O₃PbZn₂ (space group Immm) | MS2 | computed direct band gap 1.927 eV
Ge₂LaMnPt (space group I4̄m2), -3% equibiaxial strain in (001) | r²SCAN | magnetization M 0.00 μB/atom
CrCu₉Sc₂ (space group P4/mmm) | AM05 | density of electronic states g(E) within roughly 0.4 eV on either side of the Fermi level 0.645 states/eV per atom | spin polarization around the Fermi energy -1.29 % | maximum local spin moment 3.527 Bohr magnetons
GaHgIr₂ (space group P4₂/mmc) | LDA | computed band gap E_g 0.00 eV
Fe3Co3Ni (space group I4mm) | GGA-PBEsol (remark: without LO-TO splitting) | highest phonon wavenumber at q = 0 (without LO–TO splitting) 318 cm⁻¹
CGe₄Sn₇ (space group P3m1) | PET-OMat-S (machine-learned potential) | formation energy from the elements 0.38 eV per atom
CuFe2IO6 (space group R3) | HSE06 (remark: not the ground state; doubtful: it includes the strain energy of another functional's geometry) | formation energy from the elements -0.82 eV per atom
PSb₂Y₃ (space group P3̄m1), +1.5% equibiaxial strain in (0001) | HSE06 | cell volume per atom 27.6 Å³ per atom